the gas-phase ion-pair formation e⁻ + CH3CHF → CH3CF⁺ + H⁻ + e⁻, parent molecule: 1-fluoroethyl radical
functional: B2GP-PLYP-D3(BJ)//ωB97X-D3(BJ)
remark: not checked against measurements
thermochemical threshold at 0 K: 12.12 eV

the gas-phase dissociative electron attachment e⁻ + BeI → Be + I⁻
functional: CCSD(T)//ωB97X-D3(BJ)
remark: not checked against measurements
thermochemical threshold at 0 K: -0.77 eV

EI fragmentation pathway HfH + e⁻ → Hf⁺ + H + 2e⁻ (gas phase)
functional: PBE0-D3(BJ)//ωB97X-D3(BJ)
remark: not checked against measurements; includes a large, rough spin-orbit shift; an atom's spin-orbit lowering may be too small
thermochemical threshold at 0 K: 9.23 eV

the gas-phase dissociative ionization e⁻ + AlHFCl → AlHF + Cl⁺ + 2 e⁻
functional: PBE0-D3(BJ)//ωB97X-D3(BJ)
remark: not checked against measurements
thermochemical threshold at 0 K: 17.93 eV

the gas-phase dissociative ionization e⁻ + WOCl → WO⁺ + Cl + 2 e⁻
functional: PBE0-D3(BJ)//ωB97X-D3(BJ)
remark: not checked against measurements
thermochemical threshold at 0 K: 12.45 eV

the gas-phase dissociative electron attachment e⁻ + Zr(NEtMe)2 → Zr(NEtMe) + NEtMe⁻
functional: ωB97M-V//ωB97X-D3(BJ)
remark: not checked against measurements; a ground state's spin is unsure; spin-contaminated
thermochemical threshold at 0 K: 3.21 eV

dissociative ionization of gaseous CH<sub>2</sub>CN into CHCN + H⁺ + 2 e⁻ by electron impact, parent molecule: cyanomethyl radical
functional: ωB97M-V//ωB97X-D3(BJ)
remark: not checked against measurements
thermochemical threshold at 0 K: 17.85 eV

dissociative ionization of gaseous C<sub>3</sub>F<sub>6</sub> into CF<sub>3</sub>CCF<sub>2</sub> + F⁺ + 2 e⁻ by electron impact, parent molecule: hexafluoropropene
functional: CCSD(T)//ωB97X-D3(BJ)
thermochemical threshold at 0 K: 22.43 eV

dissociative ionization of gaseous CoCl<sub>2</sub>Br into CoClBr + Cl⁺ + 2 e⁻ by electron impact
functional: CCSD(T)//ωB97X-D3(BJ)
remark: not checked against measurements; a large triples correction
thermochemical threshold at 0 K: 14.77 eV

dissociative electron capture by gaseous LaOF to give LaO⁻ and atomic fluorine
functional: r2SCAN-D4//ωB97X-D3(BJ)
remark: not checked against measurements
thermochemical threshold at 0 K: 5.40 eV

the gas-phase dissociative electron attachment e⁻ + PS → P + S⁻
functional: PBE0-D3(BJ)//ωB97X-D3(BJ)
remark: not checked against measurements
thermochemical threshold at 0 K: 2.42 eV

gas-phase dissociative electron attachment e⁻ + ZnMeBr → ZnBr + CH3⁻
functional: PBE0-D3(BJ)//ωB97X-D3(BJ)
remark: not checked against measurements
thermochemical threshold at 0 K: 3.11 eV

Br⁻ + GaI⁺ ion-pair channel of gas-phase GaBrI under electron impact
functional: ωB97M-V//ωB97X-D3(BJ)
remark: not checked against measurements
thermochemical threshold at 0 K: 7.40 eV

gas-phase ion-pair formation e⁻ + SiH2(OEt) → SiH2⁻ + OEt⁺ (rearranged) + e⁻
functional: B2GP-PLYP-D3(BJ)//ωB97X-D3(BJ)
remark: not checked against measurements
thermochemical threshold at 0 K: 9.07 eV

electron-induced dipolar dissociation (DD) of an isolated BCl molecule into B⁺ and Cl⁻
functional: ωB97M-V//ωB97X-D3(BJ)
remark: not checked against measurements
thermochemical threshold at 0 K: 10.00 eV

gas-phase ion-pair formation e⁻ + Mo(EtCp)(CO) → Mo(CO)⁺ + EtCp⁻ + e⁻
functional: B2GP-PLYP-D3(BJ)//ωB97X-D3(BJ)
remark: not checked against measurements; spin-contaminated
thermochemical threshold at 0 K: 9.10 eV